Simulation summary

| compound | symmetry | theory | result | experiment |
|---|---|---|---|---|
| tetragonal MgAu2O4 | I41 | r2SCAN | D_calc 9.61 g cm⁻³; cohesive energy Ec 3.82 eV atom⁻¹ | - |
| La2MnSiF4 | P4/nmm | r2SCAN+U | D_calc 5.83 g cm⁻³; density of states at the Fermi level 0.018 per eV per atom | - |
| V2ZnB2 | P-6m2 | PBE | D_calc 5.78 g cm⁻³; cohesive energy Ec 5.36 eV atom⁻¹; density of states at the Fermi level 0.45 per eV per atom | - |
| hexagonal Na2LiPd3 | P63/mmc | r2SCAN | D_calc 5.91 g cm⁻³; E_hull (compound itself excluded from the hull) -22 meV per atom; cohesive energy Ec 2.92 eV atom⁻¹; density of states at the Fermi level 0.25 per eV per atom | - |
| orthorhombic Hf2NiPt | Pmn21 | r2SCAN | D_calc 14.54 g cm⁻³; E_hull (compound itself excluded from the hull) 27 meV per atom; cohesive energy Ec 6.60 eV atom⁻¹; density of states at the Fermi level 0.68 per eV per atom | - |
| orthorhombic La2Ti3O9 | Cmmm | r2SCAN | D_calc 5.35 g cm⁻³; E_hull (compound itself excluded from the hull) 39 meV per atom; cohesive energy Ec 6.93 eV atom⁻¹ | - |
| monoclinic NaMnF4 | P21/c | r2SCAN+U+rVV10 | D_calc 3.38 g cm⁻³; E_hull (compound itself excluded from the hull) -25 meV per atom | - |
| Zr2Al | P-6m2 | r2SCAN | D_calc 5.37 g cm⁻³; cohesive energy Ec 5.04 eV atom⁻¹; density of states at the Fermi level 0.685 per eV per atom | Zr2Al (phase not stated): density = 5.654 g/cm³ (X-ray density) |
| CrAl8 | P-31m | r2SCAN | D_calc 3.19 g cm⁻³; E_hull (compound itself excluded from the hull) 37 meV per atom; cohesive energy Ec 3.63 eV atom⁻¹; density of states at the Fermi level 0.39 per eV per atom | - |
| monoclinic Ca2CoAlO5 | C2 | r2SCAN+U | D_calc 3.87 g cm⁻³; E_hull (compound itself excluded from the hull) 38 meV per atom | - |
| LiBO2 | P21/c | r2SCAN | D_calc 2.23 g cm⁻³; E_hull (compound itself excluded from the hull) 6 meV per atom; cohesive energy Ec 5.88 eV atom⁻¹ | density = 2.18 g/cm³ |
| orthorhombic Rb8LaFe | Cmcm | r2SCAN | D_calc 1.96 g cm⁻³; E_hull (compound itself excluded from the hull) 109 meV per atom; cohesive energy Ec 1.35 eV atom⁻¹; density of states at the Fermi level 0.81 per eV per atom | - |